Cu at the coincidence-site interface formed by Ru(0001) and WC-structure TaN(0001) with Ta termination, most stable site, one solute atom per 1.01 nm², matched at 16:13 surface cells, rotated by 13.9°, TaN strained by 2.2% and 2.2% by DFT (r2SCAN) (remark: an idealized interface, with no sites tried inside the TaN) -> distance from the Cu solute to the nearest Ta atom 2.48 Å, distance from the Cu solute to the nearest Ru atom 2.51 Å, net Bader charge of the Cu solute -0.15 e, Hirshfeld-partitioned magnetic moment of solute Cu 0.00 μB, copper solute atomic volume from Voronoi analysis 13.7 Å^3